DFT results

Tl₃CaCdTa₃O₁₄ (R3̄m) by r2SCAN+rVV10 -> magnetic moment 0.00 μB/atom
alpha-K₃NiO₂ by r2SCAN (remark: the magnetic order is undecided) -> magnetic moment 0.17 μB/atom